beta-Si3N4, P–Mg defect pair (P_{Si}–Mg_{Si}), charge 0, C1 symmetry, local vibrational mode: the only one, mainly a stretch of N-P by PBEsol at r2SCAN's lattice -> harmonic wavenumber 1197 cm-1
gaseous Hf(SiH3)(OMe)3, name: trimethoxo(silyl)hafnium by ωB97X-D3(BJ) -> Hirshfeld charge on the Hf atom 0.76 e, Hirshfeld charge on the silyl ligand -0.21 e, Hirshfeld charge on each methoxo ligand -0.18 e
bare Rh(111), C atom (in CO; bonded to O, and to 3 Rh of the surface; one of 2 alike) of reacted dicobalt hexacarbonyl tert-butylacetylene (split into C10H10Co2O4 (on Rh) and 2 × CO (on Rh)), coverage 1.01 per nm² by r2SCAN+rVV10 (remark: other products may be lower) -> bond length C-O 1.18 Å, shortest bond length C-Rh (to the surface) 2.03 Å, longest bond length C-Rh (to the surface) 2.12 Å, height above the adsorbate-free surface's top heavy atom 1.5 Å
gas-phase dissociation Ga(OEt)3 → Ga(OEt)2 + OEt by PBE0-D3(BJ)//ωB97X-D3(BJ) (remark: not checked against measurements; a structure keeps a stray imaginary mode) -> bond dissociation energy at 0 K 3.49 eV